Q: What does r²SCAN give for the (101) surface of Sc2Pd2In (space group P42/mnm)?
A: The work function is 3.85 eV.

Q: What does r²SCAN+rVV10 give for a (210)-oriented TiTc2Sb surface (space group Fm-3m)?
A: The work function is 4.29 eV.

Q: What does r²SCAN give for a (31-2)-oriented Hf2Zr3N4 surface (space group C2/m)?
A: The work function is 2.67 eV.

Task: estimate the r²SCAN+rVV10 result for the (210) surface of Sc2Ge (space group Pnma).
Answer: work function 3.75 eV

Q: What does r²SCAN give for a (301)-oriented Pr2MgSi2 surface (space group P4/mbm)?
A: The work function is 3.40 eV.

Task: estimate the r²SCAN result for a (110)-oriented TiV2B4 surface (space group Immm).
Answer: work function 4.41 eV

Q: What does r²SCAN give for the (100) surface of Li3MnGa4 (space group I4/mmm)?
A: The work function is 3.39 eV.

Task: estimate the r²SCAN result for a (101)-oriented Ti2VC2 surface (space group C2/m).
Answer: work function 4.05 eV

Q: What does r²SCAN+U give for a (001)-oriented LiBa2ScO4 surface (space group P4/mmm)?
A: The work function is 1.94 eV.

Task: estimate the r²SCAN+rVV10 result for a (01-15)-oriented Li2BaMg2Ge2 surface (space group R-3m).
Answer: work function 2.97 eV

Q: What does r²SCAN give for a (100)-oriented TiPtZn2 surface (space group Fm-3m)?
A: The work function is 4.25 eV.

Q: What does r²SCAN+rVV10 give for a (112)-oriented Fe3Al2Ge surface (space group C2/m)?
A: The work function is 4.54 eV.